1. CdTe in I4̄m2, neutral V(Te), Te-rich chemical potentials, 32 atoms per supercell, biaxial ε_∥ = +0.75% in (001): LDA formation energy 2.68 eV
2. ordered LiCl₀.₅Br₀.₅ in R3̄m, neutral V(Li), 28-atom supercell, elemental reference states: PET-OMat-S (machine-learned potential) formation energy 3.61 eV